Computed values

According to PBEsol ΔSCF on r²SCAN geometries, a substitutional As atom next to a substitutional Sb atom in elemental silicon (charge 0, atom: Sb with 3 Si at 2.56 to 2.57 Å and 1 As at 3.26 Å, part of the defect) (remark: such values missed their lab check, which had only other elements; one k-point can split like atoms by about 0.3 eV) has a Sb 3d core-level shift with respect to Sb_Si in the +1 charge state of -1.02 eV.
According to rev-vdW-DF2, the reaction CNC(CH2)NC* → CH2CNC* + CN* on Rh(111) (remark: not checked against measurements) has a ΔE of reaction with adsorbates at infinite separation of 0.53 eV.
According to r²SCAN on r²SCAN+rVV10 geometries, an Al atom (bonded to 3 C, and to O of the surface) of intact adsorbed AlEt3 on Ru(0001)-(2×2) with 0.25 ML of O in hcp sites (at a coverage of 0.99/nm²) has a ground-state q_Bader(Al) of 2.30 e, a Bader charge on Al in the core-hole state, including the charge of the hole of 2.40 e and a Bader electrons gained by the adsorbate upon core-hole creation (overestimates the charge transfer) of 0.44.
According to optB88-vdW//rev-vdW-DF2, SiClCH3 adsorbed on RhSi(011) (MnP type, b < a < c setting) with Si termination (remark: the same calculation in rev-vdW-DF2 missed its lab check; some starts fell apart, so it may be short-lived) has an E_f (vs. CH4(g), SiH4(g), HCl(g), H2(g)) of -1.85 eV.
At the r²SCAN on HSE06 geometries level, As on Si's site next to a vacancy of O in α-quartz SiO2 in P3221 (charge 0, spin 1/2, about C1 symmetry, nucleus: O with 2 Si at 1.62 Å, 1.62 Å from the atom with the most spin, the lower in isotropic coupling's size of 2 such) (remark: in a test radical the isotropic part was over 25% off the all-electron value) shows a ¹⁷O hyperfine coupling (Axx + Ayy + Azz)/3 of -54.3 MHz and an axial component of the ¹⁷O hyperfine tensor, (A∥ − A_iso)/2 of -9.18 MHz.
According to DFT-PBEsol, polar orthorhombic (Pca21) HfO2 with Cr on 12.5% of the cation sites and compensating vacancies on 3.12% of the O sites (stress-free, one quasi-random Hf28Cr4O62 cell) (remark: not checked against measurements) has a one third of the trace of the optical dielectric tensor of 5.37.
At the r²SCAN+rVV10 level, the etch step *IrO + *O → IrO2(g) (the Ir is an adatom, and takes O from the terrace) on Ir(111) with 1.0×10¹⁴ cm⁻² O adsorbed on the terrace (1.02 nm² supercell) shows a r(Ir-O) at the TS, bond formed of 2.44 angstrom, an Ir–O separation at the saddle point (shortest of 3 bonds broken in the reaction) of 1.98 angstrom, an Ir–O separation at the saddle point (longest of 3 bonds broken in the reaction) of 3.74 angstrom and a ν_imag of the transition state (lower bound) of 225 cm^-1.
At the r²SCAN+rVV10 level, a freestanding corundum-type Ga2O3 (α phase, R-3c) nanosheet with (11-20) faces and a thickness of 6 cation layers (HF adsorbed on both surfaces at 2 per 39 Å² each, indexed to lattice parameters 5.0, 5.0 and 13.4 Å) (remark: not checked against measurements) shows a surface stress fxx (x along the 5.33 Å cell edge, tensile > 0) of -0.95 N/m, a diagonal component of the surface stress tensor perpendicular to the 5.33 Å lattice vector (tension taken as positive) of 0.90 N/m and a magnitude of the surface shear stress along the 5.33 Å cell edge of 0.55 N/m.
At the PBEsol at r²SCAN's lattice level, interstitial O in zinc monoxide (charge 0, C1 but nearly Cs symmetry, local vibrational mode: the 2nd highest of 4, mostly of atoms other than the defect's O) (remark: its lab check passed, but had no case like this; may lie within the host's longitudinal optical band) shows a harmonic wavenumber ν̃ of 598 cm^-1.
According to r²SCAN+rVV10//rev-vdW-DF2, the reaction AlH(N(CH3)2)2* → AlH(N(CH3)2)* + N(CH3)2* on Al/Sc-terminated Al3Sc(111) (remark: the same calculation in rev-vdW-DF2 missed its lab check) has a transition-state energy relative to the adsorbed reactant of 0.74 eV and a transition-state energy referenced to the vapour-phase reactant of -1.50 eV.
At the optB88-vdW//r²SCAN+rVV10 level, the reaction MoOF4 → MoOF3* + F* on bare W(110) (1.13 nm² cell) (remark: r2SCAN+rVV10 missed its lab check on barriers; a lower path may exist; other bonds change too; the adsorbed molecule has a nearly broken bond) shows a ΔE‡ (from the adsorbed state) of 0.06 eV.
According to DFT-PBEsol, BaMo3Se3 in P63/m (r2SCAN structure) has a ballistic conductance per unit area across the (0001) plane of 0.368 ×10¹⁵ S/m², a ballistic conductance per unit area across the (10-10) plane of 0.114 ×10¹⁵ S/m², a ballistic conductance per unit area across the (11-20) plane of 0.113 ×10¹⁵ S/m² and a ballistic conductance per unit area across the (10-11) plane of 0.343 ×10¹⁵ S/m².